r²SCAN run on Co4Ti3Mn (space group #229) finished: mean atomic volume = 13 A^3/atom
r2SCANh run on RbSr3ZnPAs2 (space group #25) finished: theoretical energy gap = 0.2 eV
GGA-PBEsol run on Cu2InAlO4 (space group #10) finished: ΔH_f = -1.6 eV/atom
RPA@r2SCAN run on Zn2NF (space group I41/amd) finished: ΔH_f = -0.9 eV/atom
HSE run on Hf3MoN4 (space group #139) finished: DOS within ~0.2 eV of E_F = 0.391 states/eV per atom
HSE run on HfTi2Au (space group P4/mmm), on the lattice of HfZr2Au finished: theoretical energy gap = 0.0 eV
SevenNet-l3i5 (machine-learned potential) run on purple plague (AuAl2) (space group Fm-3m), +1.2% biaxial strain in the (001) plane (remark: without LO-TO splitting) finished: highest Γ-point phonon frequency = 238 cm-1
r²SCAN run on HgHfN2 (space group R-3m) finished: density ρ = 11.30 g/cm^3, mean nearest-neighbour distance = 2.086 Å, unit-cell parameter a = 3.333 Å, unit cell dimension c = 18.66 Å, mean Hg-site bond distance (CN = 2) = 2.048 Å
GGA-PBEsol run on Li2TlSbO4 (space group #121) finished: m_h* (harmonic average over directions) = 1.147 m₀, isotropic shear modulus μ (Hill approximation) = 13.30 GPa, aggregate Young's modulus Y (VRH) = 36.84 GPa, stiffness matrix element C11 = 89.21 GPa, stiffness matrix element C12 = 45.33 GPa
r²SCAN run on ε-Ag3Sn, under biaxial strain of -2% in the (001) plane finished: longest center-to-vertex distance in the Ag coordination polyhedron = 3.114 Å, perpendicular strain ε_⊥ along the (001) normal = 2.699 %
mBEEF run on CoAgSn4 (space group #123) finished: DOS within ~0.2 eV of E_F = 0.475 states/eV per atom
GGA-PBEsol run on MgLaPd2Si (space group #119) finished: stiffness matrix element C33 = 122.1 GPa, stiffness matrix element C44 = 22.46 GPa, orientationally averaged unscreened plasma frequency = 4.128 eV, in-plane Drude plasma frequency = 4.633 eV, c-axis Drude plasma frequency = 2.864 eV, directionally averaged resistivity–mean free path product = 14.09 10⁻¹⁶ Ω m²